First-principles data

YNi3AlB in P6/mmm by DFT-r2SCAN -> electric field gradient Vzz at Ni 1.00 ×10²¹ V/m², asymmetry parameter of the electric field gradient at Ni 0.97, magnitude of e²qQ/h at the Ni site 3.90 MHz, frequency of the uppermost Ni NQR line 2.24 MHz, electric field gradient Vzz at Al -2.25 ×10²¹ V/m², asymmetry parameter of the electric field gradient at Al 0.00
Nd2NiO4 in Cmce by r²SCAN+U -> average electron effective mass 0.94 m_0
BiCrO4F in C2/m by DFT-r2SCAN -> magnitude of e²qQ/h at the Cr site 8.38 MHz, frequency of the uppermost Cr NQR line 4.31 MHz, electric field gradient Vzz at F 8.16 ×10²¹ V/m², asymmetry parameter of the electric field gradient at F 0.32
C18H4N2O4 in P2_1/c by r²SCAN+rVV10 -> average electron effective mass 2.70 m_0